Simulation summary

formula, symmetry, case, theory, result
Cu2InBS4, I-4, -, r²SCAN, rms displacement along one axis at 298 K (Cu) 0.118 Å; rms displacement along one axis at 298 K (In) 0.094 Å; rms displacement along one axis at 298 K (B) 0.086 Å; rms displacement along one axis at 298 K (S) 0.085 Å
cubic CrN, -, chromium 2p3/2 core state, HSE06, binding energy from the valence band top 573.48 eV